DFT results

a-SiO2 slab with 4.1 surface OH per nm², reaction O-H* + HfCl4 → O-HfCl3* + HCl at a full inhibitor layer of butyl(dimethylamino)dimethylsilane (bound by SiMe2(nBu)(NMe2) + H* → SiC6H15* + C2H7N; 2.1 per nm²), less one molecule per cell,, in-plane cell area 1.45 nm² by r²SCAN+rVV10 (remark: not checked against measurements; one patch of a glass that a learned potential made; the slab has a lower form) -> apparent activation energy relative to the separated reactants -0.35 eV, activation energy from the adsorbed state 0.58 eV, ΔETS, inhibited minus uninhibited surface, each at its best site 0.38 eV, reaction energy with the products still adsorbed, referenced to the separated reactants -0.67 eV, reaction energy from the separated reactants to the separated products -0.32 eV
H2O adsorbed on hydroxylated anatase TiO2(001), with 4.7 terminal OH per nm², coverage 0.78 per nm², intact by r²SCAN+rVV10 (remark: the real surface's reconstruction is left out) -> adsorbate net charge from Bader analysis 0.03 e, adsorbate-induced shift of the vacuum level -0.16 eV
isolated slab with 6 metal-atom layers built from bulk P21/c ZrO2 in the (010) orientation, 27 Å² surface cell with 1 O chemisorbed on each side of the slab in a peroxide configuration by one-shot HSE06 on r²SCAN+rVV10 orbitals and geometries (remark: this method missed its lab check; the k-mesh can miss a band edge) -> ionisation energy from the bulk band edge (mean of both faces) 8.83 eV
low-density non-crystalline InGaZnO4 (mass density 4.75 g/cm³), Ga atom (bonded to 4 O; 3.39 Å from the defect) at an O vacancy (charge +2; the missing O was bonded to 1 In and 2 Zn; nearest metals In at 2.3 Å, Zn at 2.5 Å, Zn at 2.8 Å, Ga at 3.2 Å and Ga at 3.4 Å) by r²SCAN (remark: such values missed their lab check; a learned potential made the glass) -> ⁷¹Ga QCC (C_Q) 24.7 MHz, quadrupole asymmetry parameter η 0.71
CH3C(CH2)CH3 adsorbed on the W(110) surface by r²SCAN+rVV10//rev-vdW-DF2 (remark: the same calculation in rev-vdW-DF2 missed its lab check on binding energies) -> ΔG_ads (harmonic approximation, 200 °C, 10 Pa) -0.75 eV, ΔG_ads (harmonic approximation, 300 °C, 10 Pa) -0.47 eV, ΔG_ads (harmonic approximation, 400 °C, 10 Pa) -0.19 eV
gaseous Mo(MeCp)(CO)⁻, triplet, anion of: carbonyl(methylcyclopentadienyl)molybdenum by ωB97X-D3(BJ) (remark: a ground state's spin is unsure) -> Hirshfeld charge q(Mo) 0.11 e, Hirshfeld charge on the MeCp ligand -0.57 e, Hirshfeld charge of the carbonyl ligand -0.53 e, Hirshfeld spin on Mo 1.54, Hirshfeld ρ_spin(MeCp) 0.23, unpaired spin population on the carbon monoxide ligand from Hirshfeld analysis 0.23
gas-phase reaction AlH2(MeCp) → AlH2 + MeCp by a collision-limit estimate on PBE0-D3(BJ) with Lindemann falloff (remark: not checked against measurements) -> log10 of an upper bound on the rate constant in s⁻¹ at 300 °C, in 100 Pa of N2 -10.6
aluminum nitride, carbon–silicon complex (C_N–Si_Al), global-minimum configuration found for each charge state by DD-r²SCAN (remark: the pair may not be bound; not checked against measurements) -> minimum principal component of the elastic dipole tensor, charge state +2, Fermi level at the valence band maximum (positive for expansion) -6.2 eV, intermediate principal value of the elastic dipole tensor (positive = expansive) for charge state +2, Fermi level at the VBM 0.5 eV, maximum principal elastic dipole, charge +2, EF − E_VBM = 0 (positive for expansion) 13.1 eV
B at the symmetric tilt GB in hcp Ru with boundary plane (11-21) and tilt axis [1-100], solute coverage 1.19 atoms/nm² by PBEsol (remark: the same calculation in r2SCAN missed its lab check) -> energy change on moving the solute from its most stable bulk Ru site to the most stable segregation site (negative if bound) -0.35 eV
amorphous In-Ga-Zn oxide (In:Ga:Zn = 1:3:2), Ga atom (neighbours O at 1.82, 1.84, 1.84 and 1.86 Å; nearest metal Zn at 2.99 Å; 4.45 Å from the defect) at an O vacancy (charge +1; the missing O was bonded to 2 Ga and 2 Zn; nearest metals Zn at 1.4 Å, Ga at 1.8 Å, Zn at 2.3 Å, Ga at 2.3 Å and Ga at 3.4 Å) by LAK on r²SCAN geometries (remark: a learned potential made the glass; this form is never the stable one in HSE06) -> atomic s spin population ρs in the PAW sphere 0.003 electrons, p spin population ρp inside the atom's PAW sphere 0.003 electrons, spin-up minus spin-down d occupation in the atom's PAW sphere 0.001 electrons
SiH3OC(CH3)(CHC(CH3)(O))(a) → acac(a) + SiH3(a) on CoSi2 (110) with Co/Si termination, acac: acetylacetonate by r²SCAN+rVV10//rev-vdW-DF2 (remark: the same calculation in rev-vdW-DF2 missed its lab check; it probably has a faster way to split) -> ETS relative to the gas-phase reactant -1.13 eV
Mo(110) (clean surface), reaction Ru(tmm)(CO)3 → C7H5O3Ru* + H* (by C-H scission; Ru(tmm)(CO)3 = tricarbonyl(trimethylenemethane)ruthenium), in-plane cell area 1.12 nm² by RPBE//r²SCAN+rVV10 (remark: r2SCAN+rVV10 missed its lab check on barriers) -> apparent activation energy relative to the separated reactants -2.05 eV
polar orthorhombic Hf0.5Zr0.5O2 (space group Pca2_1) with 12.5% of the cations replaced by La and 12.5% by Nb, relaxed lattice parameters and positions (zero stress), one Hf12Zr12La4Nb4O64 SQS, no configurational averaging by LDA (remark: not checked against measurements) -> tr(ε∞)/3 5.54
non-crystalline In–Ga–Zn oxide with [In]:[Ga]:[Zn] = 5:1:3, O atom (bonded to 3 In at 2.02 to 2.15 Å), undefected host, quenched structure no. 3 by r²SCAN (remark: such values missed their lab check; a learned potential made the glass) -> electric quadrupole coupling constant C_Q of the O-17 nucleus 4.75 MHz, quadrupole asymmetry parameter η 0.54
non-crystalline In–Ga–Zn oxide with [In]:[Ga]:[Zn] = 1:1:2, 90 O atoms, undefected host, quenched structure no. 2 by HSE06 on r²SCAN geometries (remark: such values missed their lab check; a learned potential made the glass) -> mean absolute ¹⁷O NQCC (C_Q) over all O nuclei 3.66 MHz, mean abs(C_Q) of ¹⁷O (41 sites, O–metal CN = 3) 4.87 MHz, mean abs(C_Q) of ¹⁷O (49 sites, O–metal CN = 4) 2.65 MHz
porous organosilicate glass (SiCOH) with two methyl groups to three Si (modelled as Si27C18O45H54), one CH4 molecule, at one cell's bottleneck, centred 2.71 Å from the nearest atom of the undisturbed glass, closest contact H to H 2.41 Å by rev-vdW-DF2 on r²SCAN+rVV10 geometries (remark: not checked against measurements; the glass is a bond-switching model; the gas only turns or shifts at the saddle; one of the path's saddles is unconfirmed, so the barrier may be too low; a lower path may be missing) -> activation energy of permeability (peak of the lowest-barrier path across the glass, gas-phase reference) -0.10 eV, migration energy Em (deepest site to the peak of the lowest-barrier path across the glass) 0.14 eV
(100)-oriented Si0.5Ge0.5 with a 2×1 surface whose dimer atoms each carry one H, etch step (*Si)Si(OH)3 + H2O(g) → *SiH + Si(OH)4(g) (H2O breaking the last Si-Si back bond; once the site has reacted with 2 H2O), site: Si, initial bonds (Å): O 1.63, O 1.64, O 1.65, Si 2.36, bond broken: 2.36 Å, cell area: 1.22 nm² by r²SCAN+rVV10 (remark: one random arrangement of the alloy) -> Si-O distance at the transition state (a bond that the reaction forms) 1.83 Å, Si-H distance at the transition state (a bond that the reaction forms) 3.07 Å, scissile O–H bond length in the transition structure 1.01 Å, scissile Si–Si bond length in the transition-state geometry 3.21 Å
β-silicon nitride, magnesium–phosphorus complex (Mg_Si–P_Si), defect charge of -1 by r²SCAN -> Bader charge of one N atom 1.0 Å from the defect center -2.22 e, Bader charge of one N atom 2.2 Å from the defect center -2.23 e, Bader charge of one N atom 2.3 Å from the defect center -2.25 e, average partial charge from Bader analysis of 2 nitrogen atoms 2.4 Å away from the defect center -2.28 e, Bader charge of one N atom 3.0 Å from the defect center -2.25 e, Bader charge of one N atom 3.3 Å from the defect center -2.29 e
2H-molybdenum disulfide, nitrogen incorporated on the sulfur sublattice, 2H polytype, at the measured lattice, charge 0, C3v symmetry, local vibrational mode: the 3rd highest of 3, mostly of atoms other than the defect's N, in a phonon gap by r²SCAN (remark: its lab check passed, but had no case like this) -> mode frequency (harmonic) 252 1/cm
non-crystalline In–Ga–Zn oxide with [In]:[Ga]:[Zn] = 3:1:1, In atom (bonded to 5 O; 2.47 Å from the defect) at an O vacancy holding two H (charge +2; as one H on metal and a hydroxyl; the missing O was bonded to 2 In and 2 Zn; nearest metals In at 2.0 Å, Zn at 2.2 Å, In at 2.4 Å, Zn at 2.7 Å and Zn at 3.1 Å) by HSE06 on r²SCAN geometries (remark: such values missed their lab check, which had only other elements; a learned potential made the glass) -> ¹¹⁵In NQCC (C_Q) -124 MHz
silicon, zinc–oxygen complex (Zn_Si–O_i), global-minimum configuration found for each charge state by HSE06 (remark: the pair may not be bound) -> minimum principal component of the elastic dipole tensor, charge state -2, Fermi level at the valence band maximum (positive for expansion) 3.6 eV, intermediate principal value of the elastic dipole tensor (positive = expansive) for charge state -2, Fermi level at the VBM 3.6 eV, maximum principal elastic dipole, charge -2, EF − E_VBM = 0 (positive for expansion) 16.8 eV
amorphous In-Ga-Zn oxide (In:Ga:Zn = 1:2:1), O atom (bonded to 2 Ga and 1 Zn at 1.82 to 1.97 Å), defect-free, quenched sample 2 by HSE06 on r²SCAN geometries (remark: such values missed their lab check; a learned potential made the glass) -> electric quadrupole coupling constant C_Q of the O-17 nucleus 4.85 MHz
gas-phase reaction [GaMe2(SMe)]2 → 2 GaMe2(SMe) by CCSD(T)//PBE0-D3(BJ) (remark: not checked against measurements) -> ΔH_diss(298 K) 141.8 kJ/mol
single Sr atom on freestanding h-BN monolayer with a 21.8° tilt grain boundary of pentagon-heptagon (5-7) pairs containing B-B bonds by HSE06+rVV10 on r²SCAN+rVV10 geometries (remark: the same calculation in r2SCAN+rVV10 missed its lab check) -> binding energy at the most stable site, relative to the free atom (positive = bound) 0.44 eV, transition-state energy for penetration relative to the free atom 6.47 eV, energy relative to an adatom on the pristine sheet at its deepest site -0.20 eV, transition-state energy for passing through the sheet, relative to an adatom on the pristine sheet 6.70 eV
Si_Rh in RhAl(110) (Al/Rh-terminated, site depth 2.3 Å) by r²SCAN+rVV10 on rescaled rev-vdW-DF2 geometries (remark: the same calculation in rev-vdW-DF2 missed its lab check on pure metals; metastable, as a structure with a displaced host atom lies lower) -> substitutional formation energy E_form (Si supplied by solid silicon, Rh removed to solid rhodium) 2.83 eV, ΔE_seg (this site minus the equivalent site at 4.3 Å depth) -0.92 eV
H-terminated Ge(110), reaction SiH4(g) + H* → SiH3* + H2(g) (exchange with a surface group; the molecule's Si atom gives one of its own H atoms to the leaving group, and takes the surface's) at a surface Ge atom, in-plane supercell area 1.36 nm² by r²SCAN+rVV10 -> Si-Ge internuclear distance across the new bond in the optimized product structure 2.39 Å, Si-H internuclear distance across the new bond in the optimized product structure 1.48 Å
magnesium-doped wurtzite ZnO (16.7% of cation sites), (0001) layer biaxially strained by -1%, one Zn40Mg8O48 quasirandom cell, no configurational averaging by r²SCAN+rVV10 -> volume per cation 23.20 Å³, lattice parameter ratio c/a 1.636, internal parameter u averaged over the cell 0.3758, in-plane film stress, averaged over the two in-plane directions (tensile > 0) -2.2 GPa
the aqueous cleavage of the Si-Ge bond of SiH2(GeH3)-GeH3 (a cluster model of SiGe) by HF, 3 further explicit waters, etchant at 1 mol/L, associative path by LC-ωPBE-D3(BJ)/SMD//B3LYP-D4 (remark: this method missed its lab check; in ωB97M-V/SMD it lies below a neighboring minimum, so is no barrier from that side) -> free energy of activation from the separated reactants to the first transition state at 25 °C (Si–F bond formation with 2 hydrogen transfers) 76.3 kJ/mol, free energy of the H-transfer transition state TS3 relative to the isolated reactants at 25 °C 97.4 kJ/mol
gaseous Ti(NEtMe)2⁺, rearranged, cation of: bis(ethylmethylamido)titanium by ωB97M-V//ωB97X-D3(BJ) -> 2S+1 (ground state) 2
gas-phase reaction Ru(EtCp)Me(CO)2 → Ru(EtCp)(CO)2 + Me by PBE0-D3(BJ) -> initial-state Ru-C bond length for the ligand that is lost 2.134 Å, total Wiberg-Mayer bond order to the leaving ligand 0.70, relaxed force constant of the dissociating bond 194 N/m, Bader charge of the leaving ligand in the reactant -0.23 e, ΔE_elec for dissociation into unrelaxed fragments 282 kJ/mol
vacancy-compensated Sc-doped Hf0.5Zr0.5O2 (monoclinic, P21/c) with 6.25% Sc on cation sites and 1.56% vacancies on O sites, coherent with the (111) plane of the polar phase at 0% biaxial strain, in its own most stable orientation, one SQS supercell (Hf15Zr15Sc2O63) by r²SCAN+rVV10 (remark: the monoclinic phase is strongly distorted) -> mass density 7.591 g cm⁻³, effective polar phonon frequency 284 1/cm
monoclinic hafnium oxide, nitrogen incorporated on the oxygen sublattice, O site surrounded by 3 Hf atoms averaging 2.08 Å away, m_tot(q = +1) = 0 μB, m_tot(q = 0) = 1 μB by HISS (remark: one charge is never the lowest (negative U)) -> offset ΔQ of the potential energy curve minima for charge states +1 and 0 6.09 amu^½ Å, maximum atomic displacement between charge states +1 and 0 0.85 Å